Calculated properties

palladium monosilicide (PdSi) (Pnma, orthorhombic), Cl at a vacancy of Si near Si on Pd's site / DFT-r2SCAN (remark: not checked against measurements) / formation energy relative to that of off-center Cl on Pd's site: -0.60 eV